First-principles data

When BaFeAl3 (Pm-3m) is calculated with PBEsol, the density of states within about 0.4 eV of the Fermi level is 0.384 states/eV per atom.

We ran MACE-MPA-0 (machine-learned potential) on ScZrRuCo (P4mm) and found that its bulk modulus is 141 GPa.

We ran PET-MAD-S 1.6 (machine-learned potential) on a substitutional Ta impurity at the Zr site (Ta_{Zr}) in Zr2Ni2GeSb (Fdd2) (1-in-8 replacement) and found that its substitution energy is 2.2 eV.

When a neutral Ag vacancy (V_{Ag}) (site 4 of 5) in Ag12InSn3 (P4/mmm) (cell size N_atoms = 32) is calculated with r2SCAN, the density of states within about 0.4 eV of the Fermi level is 0.322 states/eV per atom.

When LaSmN2 (P4/mmm) is calculated with HSE06 (remark: doubtful: the cells may be in different spin or electronic states, so their differences needn't come from the stated change), the energy of mixing from SmN and LaN in the Fm-3m structure is 12.79 meV/atom.

When the (100) facet of Ir4Ni5 (I4/mmm) (thickness t = 7.8 Å) is calculated with r2SCAN, the work function is 4.4 eV.

We ran r2SCAN on the (100) facet of Pd2Ni (I4/mmm) (thickness t = 4.1 Å) and found that its work function is 4.6 eV.

We ran r2SCAN on the (100) facet of Cs2PtHgBr6 (I4/mmm) (thickness t = 7.8 Å) and found that its ionization potential is 5.9 eV.

When a neutral Si-on-Ge antisite defect (Si_{Ge}) in GeSiN2O (Pmm2) (relative to the pure elements, supercell of 40 atoms) is calculated with MACE-MPA-0 (machine-learned potential), the formation energy is -2.8 eV.

We ran r2SCAN on a neutral Ga-on-P antisite defect (Ga_{P}) (next to 2 Al, 1 Ga and 1 Sc) in Sc3Ga2Al3P8 (Cmm2) (cell size N_atoms = 32) and found that its mean outward shift of the defect site's first shell of neighbours is 0.000 Å and its largest shift of a host atom is 0.444 Å.

When the (100) facet of Y2Pt2In (P4/mbm) (thickness t = 7.7 Å) is calculated with WC, the work function is 2.8 eV.

When Br substituting for Cl in TlCdF2Cl (P4mm) (25% Br) is calculated with r²SCAN+rVV10, the lattice constant a is 4.416 Å, the lattice constant c is 5.408 Å, the mean distance from the doped site to its nearest neighbour is 2.637 Å and the change in volume per atom is 1.946 %.